Computed values

When orthorhombic YNiAl₄ in Cmcm, No. 63 is calculated with r²SCAN, the net magnetic moment μ is 0.0 μB/atom.